compound & space group & system & method & remark & result \\
\hline
SiO2 glass of ordinary density modelled by the bond-switching method & - & one Cl2 molecule, at the minimum-energy site of one simulation cell, centre 3.1 Å from the closest atom of the guest-free glass, closest contact Cl···O = 2.68 Å & PBE0-D3(BJ) on r2SCAN+rVV10 geometries & not checked against measurements; the glass is a bond-switching model & binding energy of the dissolved species in the host (free gas as zero, negative if bound) -0.55 eV \\
WC (tungsten carbide) & P-6m2 & Ge_i & PBEsol on r2SCAN geometries & not checked against measurements; it pushes an atom of C off its site & solution energy of Ge relative to bulk Ge 8.57 eV \\
MoN (molybdenum mononitride) & Pnma & Ir_i & PBEsol on r2SCAN geometries & not checked against measurements; the perfect host can distort, which makes this less sure & solution energy of Ir relative to bulk Ir 8.13 eV \\
added Ni atom in a-Al2SiO5 & - & charge state q = +2, electron chemical potential at midgap, average over the cells' most stable sites & DD-PBE0 on r2SCAN geometries & not checked against measurements; a learned potential made the glass & E_sol vs. isolated Ni atom -3.45 eV \\
ZrB2 (zirconium diboride) & P6/mmm & Ge_B, Δμ_i ≤ 0 and vacancy E_f ≥ 0 as the only bounds on the rich limits, no limits from other compounds & DFT (r2SCAN) & not checked against measurements; may not be converged with the cell's size & dissolution energy of Ge from bulk Ge (Zr-rich) 1.62 eV; dissolution energy of Ge from bulk Ge (B-rich) 3.22 eV \\
an extra Ni atom in organosilicate glass (SiCOH) with one methyl group to three Si & - & charge 0, mean over cells' lowest sites & PBEsol on r2SCAN geometries & not checked against measurements; the glass is a bond-switching model & solution energy relative to bulk Ni 2.89 eV; E_sol vs. isolated Ni atom -2.56 eV \\
GeSe2 (amorphous) & - & one N2 molecule, at the minimum-energy site of one simulation cell, centre 3.5 Å from the closest atom of the guest-free glass, closest contact N···Se = 3.53 Å & PBE0-D3(BJ) on r2SCAN+rVV10 geometries & not checked against measurements; a learned potential made the glass & binding energy of the dissolved species in the host (free gas as zero, negative if bound) -0.25 eV \\
VSi2 (vanadium disilicide) & P6222 & O at a vacancy trap on the Si sublattice, relative to the vacancy-free host, O adjacent to 1 Si and 2 V, H2O as O source and H2 as by-product, pure Si as reservoir for the removed Si & RPBE on rescaled r2SCAN geometries & not checked against measurements & E_sol (no ZPE) 3.16 eV; dissolution energy with r2SCAN zero-point correction 2.96 eV \\
an extra Rh atom in amorphous Hf2Si2O5N2 & - & charge +2, Fermi level at mid-gap, mean over cells' lowest sites & DFT (r2SCAN) & not checked against measurements; a learned potential made the glass & solution energy relative to bulk Rh 2.87 eV; E_sol vs. isolated Rh atom -2.54 eV \\
Ni3Si (trinickel silicide) & Pm-3m & I at a vacancy trap on the Ni sublattice, I with 11 Ni and 1 Si neighbors, one Si leaving its site to form the antisite Si_Ni, incl. vacancy formation, μ_I from I2(g), μ_Ni from pure Ni & PBEsol on rescaled r2SCAN geometries & not checked against measurements & E_sol (no ZPE) 4.46 eV; dissolution energy with r2SCAN zero-point correction 4.48 eV \\
PtAl2 & Fm-3m & La on Al's site & DFT (r2SCAN) & not checked against measurements; may not be converged with the cell's size & dissolution energy of La with elemental bulk La and Al as reference states 1.52 eV \\
ZrC & Fm-3m & Cd on C's site & PBEsol on r2SCAN geometries & not checked against measurements & Cd impurity formation energy, referenced to bulk Cd and diamond 4.89 eV \\